Simulation summary

At the HSE level, tetragonal AlZn$_{2}$Ag$_{4}$ [I4/mmm] (remark: doubtful: it includes the strain energy of another functional's geometry) shows an enthalpy of formation of 0.01 eV/atom.

At the GGA-PBEsol level, rhombohedral Zn$_{4}$BeTe$_{5}$ [R3m] shows an enthalpy of formation of -0.37 eV/atom.

According to r²SCAN, rhombohedral AgLaSeTe [R$\bar{3}$m] has an enthalpy of formation of -1.39 eV/atom.

At the HSE level, tetragonal NiTi$_{2}$ [I4/mmm] shows an enthalpy of formation of -0.26 eV/atom. As measured, NiTi2 (cubic, Fd-3m) has a formation enthalpy of -80.8 kJ/mol (298 K).

At the MS-B86bl level, tetragonal CuLaCa$_{2}$Ba [P4/mmm] (remark: doubtful: it includes the strain energy of another functional's geometry) shows an enthalpy of formation of 0.04 eV/atom.

At the RPA@r2SCAN level, monoclinic ScGe$_{2}$SbS$_{5}$ [Cm] shows an enthalpy of formation of -0.77 eV/atom.

At the GGA-PBEsol level, Ba3SrZnCd [Amm2] shows an enthalpy of formation of -0.16 eV/atom.

According to DFT-LDA, trigonal CaGeSeO$_{6}$ [P312] (remark: doubtful: it includes the strain energy of another functional's geometry) has an enthalpy of formation of -1.99 eV/atom.